Computed values

We ran optB88-vdW//rev-vdW-DF2 on MoO2Br2 adsorbed on Si-terminated tetragonal MoSi2(112) precovered with 7.3 H per nm² (1.24 nm² cell) (remark: the same calculation in rev-vdW-DF2 missed its lab check on clean surfaces; the surface itself rearranges; the layer rearranges into a higher form than its reference, and a lower one may exist; an adsorbed state may be short-lived) and found that its change in E_ads with respect to the pristine surface (positive = less strongly bound) is 0.18 eV.
When adsorbed H atom on the (10-15) surface of Ru precovered with 2.4 C6H5C2H5 per nm² (1.69 nm² cell, PhEt: ethylbenzene) is calculated with optB88-vdW//rev-vdW-DF2 (remark: the same calculation in rev-vdW-DF2 missed its lab check on clean surfaces; the clean surface's cell may differ in width), the change in E_ads with respect to the pristine surface (positive = less strongly bound) is 0.03 eV.
When Rh(EtCp)(cod) adsorbed on Rh(211) precovered with 7.9 O per nm² (1.78 nm² cell, cod: 1,5-cyclooctadiene) is calculated with r²SCAN+rVV10//rev-vdW-DF2 (remark: the same calculation in rev-vdW-DF2 missed its lab check on clean surfaces; an adsorbate's ring lies on the surface, and has nearly left its metal; an adsorbed state may be short-lived; the clean surface was searched harder than the layer; the slab's lower magnetic state isn't used; it binds differently on the clean surface), the change in E_ads with respect to the pristine surface (positive = less strongly bound) is 2.01 eV.
We ran RPBE//rev-vdW-DF2 on SiH2Cl adsorbed on Si-terminated CoSi2(111) precovered with 2.7 Me-amd per nm² (1.49 nm² cell, Me-amd: N,N'-dimethylacetamidinate) (remark: the same calculation in rev-vdW-DF2 missed its lab check on clean surfaces; the layer has a lower arrangement that the search missed; the clean surface's cell may differ in width) and found that its change in E_ads with respect to the pristine surface (positive = less strongly bound) is -0.02 eV.
When CHOH adsorbed on Ir(211) precovered with 1.6 acac per nm² (1.82 nm² cell, acac: acetylacetonate) is calculated with optB88-vdW//rev-vdW-DF2 (remark: the same calculation in rev-vdW-DF2 missed its lab check on clean surfaces; the layer has a lower arrangement that the search missed; the search may have missed a lower arrangement of the layer; the clean surface's cell may differ in width), the change in E_ads with respect to the pristine surface (positive = less strongly bound) is -0.01 eV.
When adsorbed MoO2Br2 on Mo(321) with preadsorbed Si at 5.4 atoms/nm² (1.11 nm² cell) is calculated with rev-vdW-DF2 (remark: this method missed its lab check on clean surfaces; it may split as it lands; an adsorbed state may be short-lived), the change in E_ads with respect to the pristine surface (positive = less strongly bound) is 2.41 eV.
When Si2Cl6 adsorbed on Si-terminated Mo3Si(110) precovered with 3.0 N(CH3)2 per nm² (1.35 nm² cell) is calculated with optB88-vdW//rev-vdW-DF2 (remark: the same calculation in rev-vdW-DF2 missed its lab check on clean surfaces; it binds differently on the clean surface), the change in E_ads with respect to the pristine surface (positive = less strongly bound) is 0.09 eV.
We ran RPBE//rev-vdW-DF2 on TiCpCl3 adsorbed on Si-terminated C54-TiSi2(111) precovered with 8.8 Si per nm² (1.82 nm² cell) (remark: the same calculation in rev-vdW-DF2 missed its lab check on clean surfaces; the search may have missed a lower arrangement of the layer; the clean surface's cell may differ in width) and found that its change in E_ads with respect to the pristine surface (positive = less strongly bound) is -0.07 eV.
We ran r²SCAN+rVV10//rev-vdW-DF2 on Ni(iPr-amd)2 adsorbed on Al/Ni-terminated NiAl(110) precovered with 12.2 Al per nm² (1.64 nm² cell, iPr-amd: N,N'-diisopropylacetamidinate) (remark: the same calculation in rev-vdW-DF2 missed its lab check on clean surfaces; the surface itself rearranges; it binds differently on the clean surface) and found that its change in E_ads with respect to the pristine surface (positive = less strongly bound) is -1.21 eV.
When Al(C2H5)3 adsorbed on Al/Sc-terminated Al3Sc(111) precovered with 2.5 (MeCp) per nm² (2.03 nm² cell) is calculated with r²SCAN+rVV10//rev-vdW-DF2 (remark: the same calculation in rev-vdW-DF2 missed its lab check on clean surfaces; the surface itself rearranges; may include a further rebuilding of the surface; the clean surface's cell may differ in width; it binds differently on the clean surface), the change in E_ads with respect to the pristine surface (positive = less strongly bound) is 0.56 eV.
We ran RPBE//rev-vdW-DF2 on NbBr5 adsorbed on Si-terminated NbSi2(10-12) precovered with 9.8 H per nm² (1.53 nm² cell) (remark: the same calculation in rev-vdW-DF2 missed its lab check on clean surfaces; the surface itself rearranges; the layer rearranges into a higher form than its reference, and a lower one may exist; it may split as it lands; an adsorbed state may be short-lived) and found that its change in E_ads with respect to the pristine surface (positive = less strongly bound) is 1.50 eV.
When WF6/CH3-covered tetragonal WSi2(112) (Si-terminated, 4.8 CH3/nm²) (1.24 nm² cell) is calculated with RPBE//rev-vdW-DF2 (remark: the same calculation in rev-vdW-DF2 missed its lab check on clean surfaces; it binds differently on the clean surface), the change in E_ads with respect to the pristine surface (positive = less strongly bound) is 0.25 eV.
We ran rev-vdW-DF2 on adsorbed SiHCl3 on CoSi(100) (mixed Co/Si termination, Co precoverage 20.5 nm⁻²) (1.17 nm² cell) (remark: this method missed its lab check on clean surfaces; it may split as it lands; a pose with a barely broken bond is lower; an adsorbed state may be short-lived; it binds differently on the clean surface) and found that its change in E_ads with respect to the pristine surface (positive = less strongly bound) is 0.51 eV.
When SiHI2 adsorbed on Si-terminated TaSi2(10-12) precovered with 7.9 CH3 per nm² (1.53 nm² cell) is calculated with r²SCAN+rVV10//rev-vdW-DF2 (remark: the same calculation in rev-vdW-DF2 missed its lab check on clean surfaces; the surface itself rearranges; an adsorbed state may be short-lived; the layer has a lower arrangement that the search missed), the change in E_ads with respect to the pristine surface (positive = less strongly bound) is 0.33 eV.
We ran rev-vdW-DF2 on SiH2I2 on I-precovered (5.1 I/nm²) Ru/Si-terminated CsCl-type RuSi(110) (0.97 nm² cell) (remark: this method missed its lab check on clean surfaces; it may split as it lands; it binds differently on the clean surface) and found that its change in E_ads with respect to the pristine surface (positive = less strongly bound) is 1.35 eV.
When Ni(CH2CHCH2)2 at Ni-terminated Ni2Si(100) (δ phase, b < a < c axis convention) precovered by 6.7 CH3 per nm² (1.05 nm² cell) is calculated with rev-vdW-DF2 (remark: this method missed its lab check on clean surfaces; it binds differently on the clean surface), the change in E_ads with respect to the pristine surface (positive = less strongly bound) is 2.56 eV.